SiCl3F adsorbate on CoSi2(111), Si-terminated
functional: detailed balance with unit sticking on optB88-vdW//rev-vdW-DF2
remark: the same calculation in rev-vdW-DF2 missed its lab check on binding energies
log10 of the desorption rate constant in s⁻¹ (200 °C): 11.4
log10 of the desorption rate constant in s⁻¹ (300 °C): 12.1
log10 of the desorption rate constant in s⁻¹ (400 °C): 12.6

AlN [P6_3mc, no. 186], WZ, (11-22)[11-2-3] shear loading, other σij = 0
functional: r²SCAN
lowest phonon frequency (over a small supercell's wavevectors without the translations, negative if imaginary, at 12.2% shear strain): 5.98 THz

one W atom on free-standing monolayer 1H-WS2 with two S vacancies, one in each face and as close as they can be, where it lands, in a periodic sheet of 79 atoms
functional: r²SCAN+rVV10
highest filled level relative to the vacuum (on the atom's side): -5.02 eV
lowest empty level relative to the vacuum (on the atom's side): -4.23 eV

ZnTe [F-43m, no. 216], ISF lying in the (111) plane, ε∥ = −2% (biaxial, in-plane, tension positive), repeat distance 50 Å
functional: HSE06 on r²SCAN geometries
remark: not checked against measurements
computed band gap without the fault: 2.285 eV

otherwise H-terminated Si(110), reaction GeH3* + H* → GeH2* + H2(g) (elimination from an adsorbed fragment; the group's H leaves with the other site's H) at two bonded surface atoms (Si-GeH3 and Si-H), surface supercell of 1.25 nm²
functional: HSE06-D3(BJ)//r²SCAN+rVV10
remark: not checked against measurements
reaction energy (to the separated products, at the best site found): 1.63 eV

InGaZnO4 (amorphous, low density, 4.75 g/cm³), Ga atom (neighbours O at 1.83, 1.89 and 1.96 Å; H at 1.57 Å; nearest metal Ga at 3.00 Å; 1.57 Å from the defect) at an O vacancy holding two H (charge +2; as one H on metal and a hydroxyl; the missing O was bonded to 1 Ga and 2 Zn; nearest metals Ga at 1.8 Å, Zn at 2.5 Å, Zn at 2.8 Å, In at 3.1 Å and Ga at 3.7 Å)
functional: r²SCAN
remark: such values missed their lab check; a learned potential made the glass
quadrupole coupling C_Q of ⁷¹Ga: 32.3 MHz
field-gradient asymmetry η: 0.70

amorphous Ga2O3, O atom (bonded to 3 Ga; 3.83 Å from the defect) at interstitial H (charge +1; as a hydroxyl; nearest metals Ga at 2.3 Å, Ga at 2.4 Å, Ga at 2.4 Å, Ga at 2.8 Å and Ga at 3.0 Å)
functional: r²SCAN
remark: such values missed their lab check; a learned potential made the glass
quadrupole coupling C_Q of ¹⁷O: 5.24 MHz
field-gradient asymmetry η: 0.31

an N vacancy near the interface of Si3N4 on Si(001), 2.1 Å into the amorphous Si3N4 from interface 1, total charge +1, reaction: among the atoms of the N vacancy + H2, a step that breaks Si-Si and H-H and forms Si-H and Si-H
functional: r²SCAN
remark: one path at one site in one model; a more direct path may be much lower; not checked against measurements
forward barrier: 1.22 eV
reverse barrier: 2.33 eV

HCO* dissociation to CH* + O* at the (10-11) surface of ruthenium
functional: r²SCAN+rVV10//rev-vdW-DF2
remark: not checked against measurements
reaction energy (each species adsorbed separately): -1.44 eV

polar orthorhombic (Pca21) ZrO2 with Mg on 3.12% of the cation sites and compensating vacancies on 1.56% of the O sites, (111) film, in-plane biaxial strain -3%, a single quasi-random Zr31MgO63 configuration, best (lowest) unconstrained path found for reversing P in 32 f.u.
functional: r²SCAN+rVV10
volume per cation site (at the transition state): 32.82 Å³
computed band gap (at the transition state): 4.06 eV

amorphous SiO2 with 4.1 OH/nm², reaction [C4H9O3P]H* + HfI4 → [C4H9O3P]HfI3* + HI at a full inhibitor layer of butylphosphonic acid (bound by BuPO3H2 + OH* → PC4H10O3* + H2O; 3.4 per nm²), less one molecule per cell,, at a gas pressure of 10 Pa, in a 1.45 nm² simulation cell
functional: transition-state theory on HSE06-D3(BJ)//r²SCAN+rVV10
remark: not checked against measurements; from a constrained structure, not a true saddle; one patch of a glass that a learned potential made; the products lie above the transition state; the slab has a lower form; with estimated vibrations
Arrhenius activation energy of the reaction from the adsorbed state (250 °C): 0.55 eV
log10 of the rate constant of the reaction from the adsorbed state in s⁻¹ (250 °C): 7.8
log10 of the reaction probability per collision (250 °C): 0.0

clean Cu(111), F atom (bonded to C) of intact adsorbed CF, areal coverage of 1.14 per square nanometer
functional: r²SCAN on r²SCAN+rVV10 geometries
Bader charge of F (ground state): -0.65 e
Bader charge of F (with the core hole, counting its charge): 0.00 e
adsorbate's gain of Bader electrons with the core hole (which overstates the charge transfer): 0.86

amorphous Al2O3 with 7.2 OH/nm², MoO2Br2 adsorbed on a full inhibitor layer of bis(dimethylamino)dimethylsilane (bound by SiMe2(NMe2)2 + H* → SiC4H12N* + C2H7N; 1.8 per nm²), at a gas pressure of 10 Pa, in a 1.11 nm² simulation cell
functional: transition-state theory on HSE06-D3(BJ)//r²SCAN+rVV10
remark: not checked against measurements; one patch of a glass that a learned potential made; the slab has a lower form; with estimated vibrations
log10 of the equilibrium fractional coverage by the intact molecule, ignoring reactions (400 °C): -2.5

the reaction H2O2* → OOH* + H* on Rh(111)
functional: harmonic transition-state theory on r²SCAN+rVV10//rev-vdW-DF2
remark: the same calculation in rev-vdW-DF2 missed its lab check on barriers; only an estimate, as no saddle converged; the slab's lower magnetic state isn't used; further bonds break past the saddle
log10 of the forward rate constant in s⁻¹ (200 °C): 9.2
log10 of the forward rate constant in s⁻¹ (300 °C): 9.7
log10 of the forward rate constant in s⁻¹ (400 °C): 10.0
log10 of the reaction probability per collision from the gas (300 °C): 0.0

vacuum-separated ZrO2 (001) slab containing 6 cation planes and constructed from the non-centrosymmetric orthorhombic structure (space group Pca2_1), polar axis ∥ c, NH3 coverage of 2 per 27 Å² cell on each face, face signs from as-cut P
functional: PBEsol on r²SCAN+rVV10 geometries
remark: not checked against measurements; the film left that phase as it relaxed, and what it became depends on the search
excess energy per surface area (mean of both faces, relative to the crystal and free NH3 at 0 K): 0.405 J/m²
energy relative to the bulk monoclinic (P21/c) phase and free NH3 at 0 K: 164.7 meV per cation

the gas-phase ion-pair formation e⁻ + NbH2 → NbH⁺ + H⁻ + e⁻
functional: CCSD(T)//ωB97X-D3(BJ)
remark: not checked against measurements
thermochemical threshold energy at 0 K: 9.05 eV

diffusion of S along the fcc Ag Σ5 (210)[001] symmetric tilt GB
functional: RPBE
remark: the same calculation in r2SCAN missed its lab check
energy of the substitutional S above the most stable state of S there: 0.00 eV
energy of the S interstitial or interstitialcy above the most stable state of S there: 0.16 eV

surface reaction SiH3F* → SiH2F* + H* on the Ni-terminated δ-Ni2Si(100) surface (axes b < a < c)
functional: optB88-vdW//rev-vdW-DF2
remark: not checked against measurements
reaction energy (each species adsorbed separately): -0.23 eV

gaseous WS2⁻, quartet, anion of: tungsten disulfide
functional: ωB97X-D3(BJ)
W-S distance (center to ligand): 2.179 Å
S-W-S angle: 139 degrees

Al2Au [Fm-3m, no. 225], fluorite lattice, pulled along [111], free to deform laterally and in shear
functional: r²SCAN
transverse strain (along [1-10], at 15% tensile strain): -3.9 %
transverse strain (along [1-10], at 17.5% tensile strain): -4.5 %
transverse strain (along [1-10], at 20% tensile strain): -4.9 %
transverse strain (along [1-10], at 22.5% tensile strain): -5.2 %
transverse strain (along [1-10], at 25% tensile strain): -5.6 %
transverse strain (along [1-10], at 27.5% tensile strain): -6.1 %

subsurface interstitial P under the Al-terminated γ-TiAl(110) surface, indices of the four-atom cell, 1.5 P atoms/nm², most stable site up to 2.15 Å deep
functional: BEEF-vdW on rescaled rev-vdW-DF2 geometries
remark: the same calculation in rev-vdW-DF2 missed its lab check on pure metals
absorption energy (P taken from gaseous PH3 minus 3/2 H2, negative if exothermic): 0.38 eV
energy relative to P on the surface: 1.78 eV

Sn6Ru3Ba [Cmcm, no. 63], r²SCAN meta-GGA geometry, axes labelled b, a, c from longest to shortest
functional: r²SCAN
ballistic conductance per area (across the (001) plane): 0.308 ×10¹⁵ S/m²
ballistic conductance per area (across the (100) plane): 0.186 ×10¹⁵ S/m²
ballistic conductance per area (across the (010) plane): 0.0554 ×10¹⁵ S/m²
ballistic conductance per area (across the (110) plane): 0.179 ×10¹⁵ S/m²
ballistic conductance per area (across the (101) plane): 0.290 ×10¹⁵ S/m²
ballistic conductance per area (across the (011) plane): 0.303 ×10¹⁵ S/m²

vapor-phase elimination of atomic Cl from ZnCl(NiPr2) to give Zn(NiPr2)
functional: PBE0-D3(BJ)//ωB97X-D3(BJ)
remark: not checked against measurements
bond dissociation energy at 0 K: 4.63 eV

clean W(110), MoOF4 adsorbed on a full inhibitor layer of (dimethylamino)trimethylsilane (bound by SiMe3(NMe2) → SiC5H14N* + ½ H2; 2.0 per nm²), less one molecule per cell,, supercell area of 1.48 nm²
functional: r²SCAN+rVV10
remark: not checked against measurements
molecular adsorption energy (negative if bound): -4.70 eV